Calculated properties

IrPt₃Sb₈ in No. 148, (0001)-oriented surface, 7.5 Å thin film / r²SCAN / WF 4.58 eV